DFT results

ReW4 (space group R-3m), (0001) slab, 13.6-Å-thick slab; DFT-PBEsol; surface formation energy 3.85 J/m²
titanium(III) oxybromide, 2D slab; DFT-PBEsol; DOS near EF (about ±0.4 eV) 0.504 states/eV per atom